First-principles data

Crystal, System, Method, Remark, Result
"aqueous conversion of [Y(HO2)(OH)(H2O)5]⁺ (distorted dodecahedral, singlet, ligand bound by 1 O and 1 OH, protonated at coordinated O) to [Y(HO2)(OH)(H2O)4]⁺ (pentagonal bipyramidal, singlet, ligand bound by 1 O and 1 OH, protonated at coordinated O)", "balanced by liquid water; ligand, in any protonation state: peroxide", r²SCAN-D4/SMD//B3LYP-D4 with no outer waters, not checked against measurements, standard Gibbs energy change at 25 °C -1.6 kJ/mol
amorphous InGaZnO4 with a surface OH concentration of 6.9 per nm², "reaction O-H* + HfCl4 → O-HfCl3* + HCl (first ligand exchange), 1.16 nm² slab cell", HSE06-D3(BJ)//r²SCAN+rVV10, not checked against measurements; one patch of a glass that a learned potential made, "reaction energy (from the separated reactants to the separated products) -1.49 eV; reaction energy (from the separated reactants to the adsorbed products, before desorption) -1.97 eV; desorption energy of the gaseous product 0.47 eV"